TaN (space group Fm-3m), (110) surface, 15.5 Å slab, relaxed in the 1×1 cell, a cut that shares one atomic plane's atoms between the two sides, with N outermost on one side and Ta on the other, on the side cut with Ta outermost, for the Ta atom 1.38 Å below the outermost atom; DFT (r2SCAN) (remark: in r2SCAN the structure is unstable, or nearly so, even before it's strained; may depend on the slab's thickness; r2SCAN probably overstates the clean faces' magnetism; the clean faces are a reconstruction, which may need heat to form; the slab may have begun to change phase, so it may depend on the thickness; the slab has begun to turn into another phase); atomic displacement along the outward surface normal from the bulk-truncated position: 0.00 Å; lateral displacement relative to the bulk-terminated position: 0.20 Å; q_Bader: 1.40 e; shortest tantalum-nitrogen distance: 2.076 Å